B2 nickel monoaluminide, Cd dopant on a Ni site
functional: DFT-PBEsol
remark: not checked against measurements
trace of the relaxation volume tensor: 11.2 Å³
biaxial strain coefficient of the formation energy, (001) plane, tensile strain positive: -84 meV/%
strain coefficient of the formation energy for uniaxial stress along [100], tension positive: -25 meV/%

amorphous In2O3, O atom (bonded to 4 In; 2.89 Å from the defect) at an O vacancy holding one H (charge +1; as H on metal; the missing O was bonded to 3 In; nearest metals In at 1.6 Å, In at 2.2 Å, In at 2.4 Å, In at 3.1 Å and In at 3.8 Å)
functional: LAK on r²SCAN geometries
remark: such values missed their lab check; a learned potential made the glass; includes a lasting rearrangement of the glass
¹⁷O quadrupole coupling constant (C_Q): -1.86 MHz

a-In–Ga–Zn–O with cation ratio In:Ga:Zn = 5:1:3, O atom (bonded to 3 In and 1 Zn at 2.08 to 2.35 Å), pristine structure from quench run 2
functional: HSE06 on r²SCAN geometries
remark: such values missed their lab check; a learned potential made the glass; the sign means little, as η is near 1
¹⁷O quadrupole coupling constant (C_Q): -2.87 MHz

H-terminated Si(001)-(2×1) under −3.0% in-plane strain, reaction Si2H6(g) + H* → SiH3* + SiH4(g) (exchange with a surface group; the molecule's Si atom gives one of its own H atoms to the leaving group, and takes the surface's) at a surface Si atom, 2.22 nm² supercell
functional: transition-state theory on RPBE//r²SCAN+rVV10
remark: not checked against measurements
log10(rate/s⁻¹) per free site from the gas at 1 Torr, 400 °C: -12.4
log10(rate/s⁻¹) per free site from the gas at 1 Torr, 600 °C: -8.9
log10(rate/s⁻¹) per free site from the gas at 1 Torr, 800 °C: -6.7
log10(rate/s⁻¹) per free site from the gas at 1 Torr, 1000 °C: -5.1

wurtzite GaN alloyed with Gd at 16.7% of the cation sites, 0% biaxially strained (0001) film, disorder represented by a single Ga40Gd8N48 SQS, concerted polarization flip through the flat-layered hexagonal structure
functional: r²SCAN+rVV10
remark: not checked against measurements
polarisation switching barrier: 459.3 meV per formula unit
energy offset of the reversed-polarization state from the starting state, without dopant migration: 4.5 meV per formula unit

reaction [CH3][N]1[Si]2[N]([CH3])[C]12[CH3]* → cyclo[C(CH3)(NCH3)N(CH3)Si]* on Ru(10-11)
functional: harmonic transition-state theory on rev-vdW-DF2
remark: this method missed its lab check on barriers; a pose with a barely broken bond is lower; further bonds break past the saddle
common logarithm of the rate constant of the back reaction in s⁻¹ at 300 °C: 9.3

a-SiO2 with a surface OH coverage of 4.1 per nm², reaction O-H* + Ru(EtCp)2 → O-Ru(EtCp)* + EtCpH (Ru(EtCp)2 = bis(ethylcyclopentadienyl)ruthenium) at a full inhibitor layer of (dimethylamino)trimethylsilane (bound by SiMe3(NMe2) + H* → SiC3H9* + C2H7N; 2.8 per nm²), surface cell area 1.45 nm²
functional: optB88-vdW//r²SCAN+rVV10
remark: not checked against measurements; one patch of a glass that a learned potential made; the slab has a lower form
ΔE, separated reactants → adsorbed products: 2.43 eV
reaction energy from the separated reactants to the separated products: 2.30 eV

single He atom on a pristine freestanding hexagonal SiO2 bilayer, in its well within the opening
functional: HSE06-D3(BJ) on r²SCAN+rVV10 geometries
theoretical band gap at Γ for a periodic sheet of 84 atoms: 7.40 eV

isolated Ne⁰–In⁰ atom pair, lowest-lying state found, measured from the free-atom dissociation limit
functional: scalar-relativistic ωB97M-V
remark: not checked against measurements
interaction potential at an internuclear distance of 0.2 Å: 8997.4 eV
interaction potential at an internuclear distance of 0.25 Å: 5534.5 eV
interaction potential at an internuclear distance of 0.3 Å: 3636.8 eV
interaction potential at an internuclear distance of 0.35 Å: 2531.2 eV
interaction potential at an internuclear distance of 0.4 Å: 1823.8 eV
interaction potential at an internuclear distance of 0.45 Å: 1325.9 eV

Bi segregated at the Σ5 (210)[001] symmetric tilt grain boundary in fcc Al, Al substitutional site, 1.3 Å off the boundary plane, 1 solute/0.89 nm²
functional: DFT (r2SCAN)
remark: this method missed its lab check
solute segregation energy, referenced to a substitutional site in bulk Al (negative values favour segregation): -0.79 eV

a free-standing (-101) film of 8 cation layers cut from monoclinic (P21/c) HfO2, with 1 NH3 taken up on each face per 35 Å² cell
functional: LDA on r²SCAN+rVV10 geometries
remark: not checked against measurements; sensitive to the arrangement of H
abs. face-to-face vacuum-level offset: 0.63 eV

wurtzite AlN in P63mc, Ce on Al's site, charge +1, no free-carrier scattering, 1e20 defects/cm³, averaged over directions
functional: r²SCAN + T-matrix and Boltzmann transport
remark: this method missed its lab check on dopants that give free carriers; the defect's scattering is probably a little low
suppression of the phonon thermal conductivity at 300 K: 68 %
defect contribution to the thermal resistivity at 300 K: 6.2 m K/kW